First-principles data

| compound | space group | method | result |
|---|---|---|---|
| Cl₆IrTl | R-3m, No. 166 | r2SCAN+rVV10 | shortest Ir–Cl distance 2.33 angstrom; shortest Tl–Cl distance 2.69 angstrom |
| Li2UO3 | Cmmm | r2SCAN+U shifted to the HSE06 gap | RI at 589 nm (along a) 1.98; nb(589 nm) 1.89; n (E ∥ c, λ = 589 nm) 2.15 |
| Cu₃Sb₄Y₃ | I-43d, No. 220 | r2SCAN | E_f -0.83 eV per atom |
| AcS₃Yb | Cmcm, No. 63 | HSE06 | calculated energy gap 1.80 eV |
| Tl2PtS2 | Pbam | r2SCAN | energy above the hull (EAH) 29 meV/atom; atomization energy per atom 3.62 eV per atom; ρ 9.12 g/cm3; heat of formation with spin-orbit effects included -0.407 eV per atom |
| Mn4ZnGeN2 | P-6m2 | r2SCAN | ρλ along the worst axis 44.8 ×10⁻¹⁶ Ω m² |
| Ga₂LaRu | Pnma, No. 62 | r2SCAN | ωp 1.67 eV; RMS Fermi velocity 3.07 ×10⁵ m/s; ρ0λ product 59.4 ×10⁻¹⁶ Ω m²; ωp,min 1.10 eV; maximum plasma frequency 2.35 eV; figure of merit ρλ along the optimal transport axis 30.8 ×10⁻¹⁶ Ω m² |
| Pb5CdTe6 | C2/m | r2SCAN+rVV10 | EFG tensor eigenvalue Vzz for Cd 1.10 ×10²¹ V/m²; asymmetry parameter of the electric field gradient at Cd 0.05 |
| Cl₄MgNaRb | P2₁/m, No. 11 | r2SCAN+rVV10 shifted to the HSE06 gap | energy at which direct absorption first reaches 1 per micrometre 6.38 eV; calculated optical absorption onset relative to Eg 0.11 eV; energy at which direct absorption first reaches 10 per micrometre 7.31 eV; α at 589 nm (direct transitions only) 0.00 per μm; η_max of an ideal 0.5 μm thick solar cell (direct transitions only) 0.0 % |
| AuCu₂Zr₂ | P4/mbm, No. 127 | r2SCAN | EFG tensor eigenvalue Vzz for Zr -6.31 ×10²¹ V/m²; asymmetry parameter of the electric field gradient at Zr 0.65; absolute value of eQV_zz/h at the zirconium nucleus 26.8 MHz; Zr NQR frequency ν_NQR (highest line) 7.52 MHz; EFG tensor eigenvalue Vzz for Cu 2.30 ×10²¹ V/m²; asymmetry parameter of the electric field gradient at Cu 0.59 |
| NH₄SCN | P2₁/c, No. 14 | r2SCAN+rVV10 | EFG tensor eigenvalue Vzz for C -3.50 ×10²¹ V/m²; asymmetry parameter of the electric field gradient at C 0.06; EFG tensor eigenvalue Vzz for S 21.5 ×10²¹ V/m²; asymmetry parameter of the electric field gradient at S 0.05; absolute value of eQV_zz/h at the sulfur nucleus 36.0 MHz; S NQR frequency ν_NQR (highest line) 18.0 MHz |
| Ba₄OSe₃ | Pmm2, No. 25 | r2SCAN+rVV10 | Ba 5p PDOS per atom integrated over occupied states 6.0; band center ε_5p − E_VBM of occupied Ba states -11.92 eV; O 2p PDOS per atom integrated over occupied states 5.4; band center ε_2p − E_VBM of occupied O states -0.94 eV; Se 4p PDOS per atom integrated over occupied states 5.4; band center ε_4p − E_VBM of occupied Se states -0.97 eV |
| Ba2ScInO6 | Fm-3m | r2SCAN | Ba 5p PDOS per atom integrated over occupied states 5.9; occupied Ba 5p band center relative to the Fermi level -10.45 eV; Sc 3d PDOS per atom integrated over occupied states 1.3; occupied Sc 3d band center relative to the Fermi level -2.13 eV; In 5s PDOS per atom integrated over occupied states 0.5; occupied In 5s band center relative to the Fermi level -4.69 eV |
| Ni₃Si₅Zr₂ | Ibam, No. 72 | r2SCAN | atomic volume 13.8 Å3/atom |
| Hf2Co3Sn2 | R3m | r2SCAN | logarithmic derivative of the magnetic moment with respect to volume 3.55; bulk modulus 146 GPa |
| NiTeO4 | P2/m | r2SCAN+U+rVV10 | Bader partial charge averaged over Ni sites 1.35 e; Bader partial charge averaged over Te sites 3.29 e; Bader partial charge averaged over O sites -1.16 e |